[HSE06 ΔSCF on r²SCAN+rVV10 geometries] silanol-terminated SiO₂ (α-cristobalite, (101) face) with 4.9 single ≡Si–OH sites per nm², Sb atom (in C6H18ClGaSbSi2; bonded to Ga and 2 Si) of the adsorbed product of the step O-GaCl2* + Sb(SiMe3)3 → O-GaCl(Sb(SiMe3)2)* + SiMe3Cl (earlier: GaCl3 monomer binds at O-H and loses Cl as HCl), coverage 0.61 × 10¹⁴ cm⁻² (remark: its lab check passed, but had no case like this; its calibration, in a metal, may not carry over; the product may have lower forms; less sure, as electrons probably drifted into a level that the hole pulls down): EB(Sb 3d5/2) (adsorbate-free surface E_vac = 0, calibrated to one experimental line) = 533.38 eV